a-SiO2 (4.1 OH/nm²), reaction O-H* + benzaldehyde → O-(benzaldehyde·H)*, 1.45 nm² cell, gas at 10 Pa / transition-state theory on rev-vdW-DF2//r²SCAN+rVV10 (remark: this method missed its lab check on sticking probabilities; one patch of a glass that a learned potential made; the slab has a lower form) / Arrhenius activation energy referenced to the adsorbed state at 250 °C: 1.37 eV / decadic logarithm of the rate coefficient in s⁻¹ for reaction out of the adsorbed state at 250 °C: -0.3 / decadic logarithm of the reverse reaction rate constant, k in s⁻¹, at 250 °C: 5.4 / lg(rf / s⁻¹) per site, reverse reaction excluded, T = 250 °C: -3.4